{"compound": "ScTa2Ga4", "space_group": "I4/mmm", "method": "HSEsol", "electronic density of states near the Fermi level (within about 0.2 eV) [states/eV per atom]": 0.282, "G_Hill [GPa]": 88.54, "polycrystalline Young's modulus (Hill) [GPa]": 220.9, "elastic stiffness constant C11 [GPa]": 231.8, "elastic stiffness constant C12 [GPa]": 122.4, "elastic stiffness constant C13 [GPa]": 75.07}
{"compound": "Cu2MoBr6", "space_group": "R-3", "method": "r2SCAN+rVV10", "computed VBM–CBM gap [eV]": 0.0}
{"compound": "Mg2LuSbO6", "space_group": "C2/m", "method": "PBEsol", "strong optical absorption onset E_onset at 10 μm⁻¹ [eV]": 4.202, "optical reflectance for 589 nm light [%]": 12.45, "real part of the complex refractive index at 589 nm": 2.090, "optical extinction coefficient at a wavelength of 589 nm": 0.000, "real part of the complex refractive index at 193 nm": 2.445, "optical extinction coefficient at a wavelength of 193 nm": 0.524}
{"compound": "In4P2AsSb", "space_group": "P3m1", "method": "PET-OMat-S (machine-learned potential)", "ΔEf [eV/atom]": -0.2}
{"compound": "YFe2GeP", "space_group": "I4mm", "system": "+2.4% uniaxial deformation along [110], cell otherwise fixed", "method": "r2SCAN", "mean nearest-neighbour distance [Å]": 2.391, "d_min(Y–first shell) [Å]": 3.035, "largest Y–ligand distance in the first coordination shell [Å]": 3.948}
{"compound": "SrHOI", "space_group": "C2/m", "method": "TASK", "electron effective mass [m0]": 0.37}
{"compound": "ordered Mg0.125Zn0.875Se", "space_group": "I-42m", "method": "PBEsol", "electron effective mass [m0]": 0.10}
{"compound": "Ta3W3Ti2", "space_group": "Immm", "system": "at 4 GPa", "method": "r2SCAN", "largest Ti–ligand distance in the first coordination shell [Å]": 3.302, "volumetric change [%]": -1.853}
{"compound": "La2Mn2CGa2", "space_group": "C2/m", "method": "AM05", "magnetic moment [Bohr magnetons per atom]": 0.4}
{"compound": "Zn2SnSiSb4", "space_group": "I-4", "method": "r2SCAN", "directionally averaged hole effective mass (harmonic mean) [m0]": 0.084}
{"compound": "PbGeO4", "space_group": "Cmmm", "method": "PBEsol", "bulk modulus B [GPa]": 176}
{"compound": "CsRbBi3", "space_group": "Fmmm", "method": "PBEsol", "electronic density of states near the Fermi level (within about 0.2 eV) [states/eV per atom]": 0.273}